Simulation summary

Within DFT (r2SCAN), the (001) face of Ir$_{10}$Cu$_2$Au$_{18}$Be$_{10}$Al$_5$ (No. 87) (slab: large) is found to have a DFT-r2SCAN adsorption energy of atomic hydrogen of -0.18 eV, a DFT-r2SCAN adsorption energy of atomic oxygen of 1.53 eV and a r²SCAN adsorption energy difference ΔE_H* − ΔE_O* of -1.71 eV.
BaSr$_2$IF$_5$ (No. 129) was studied in DFT (r2SCAN), where its calculated density equals 4.65 g/cm^3 and its crystal binding energy relative to isolated atoms equals 5.10 eV/atom.
Within DFT (r2SCAN), ZnBeSe$_2$ (No. 29) is found to have a magnetic moment of 0.00 μB/atom.
K$_3$Ba$_2$La$_3$Pt$_4$Zn$_4$C$_{12}$ (No. 156) was studied in r2SCAN+rVV10, where its ΔE$_f$ equals -0.41 eV/atom.
Within DD-RSH-CAM with spin-orbit coupling, ordered AlSb$_{0.5}$As$_{0.5}$ (No. 115) is found to have a calculated bandgap of 1.24 eV.
Within hybrid DFT (HSE06), Na$_2$Mo$_4$O$_{13}$ (No. 2) is found to have a calculated bandgap of 3.36 eV.
CoNbO$_4$ (No. 13) was studied in DFT (r2SCAN), where its ΔE$_f$ equals -2.18 eV/atom.
Within r2SCAN+rVV10, the (10-1) surface of Li3Tl2Cd6InTe4Se8 (P2) is found to have a surface energy of 0.45 J/m2.
Mg5Zn3WSi3O17 (P1) was studied in DFT (r2SCAN), where its atomic volume equals 11.0 A^3/atom.
Rb$_3$GdSc$_2$O$_6$ (No. 182) was studied in PBEsol, at the ground state's structure, where its predicted Ce³⁺ 5d level position below the host CBM equals 0.37 eV.
Within r2SCAN+U, Mg$_3$W$_2$O$_{10}$ (No. 60) (remark: the magnetic order is undecided) is found to have a magnetic moment of 0.13 μB/atom.
The (001) face of HfNb$_3$Se$_2$ (No. 11) was studied in r2SCAN+rVV10, where its E$_{vac}$ − E$_F$ equals 3.98 eV.
Ti16N21 (C2/m) was studied in DFT (r2SCAN), where its magnetic moment equals 0.00 μB/atom.
chalcopyrite BeSnAs$_2$ was studied in hybrid DFT (HSE06), where its calculated bandgap equals 1.32 eV.
Within DFT (r2SCAN), a neutral missing oxygen atom in CsAlGeO$_4$ (No. 4) (O-rich growth conditions) is found to have a defect formation energy of 3.67 eV.
Ba7Sr16CdFe16N32 (P1) was studied in DFT (r2SCAN), where its calculated density equals 4.67 g/cm^3 and its crystal binding energy relative to isolated atoms equals 4.40 eV/atom.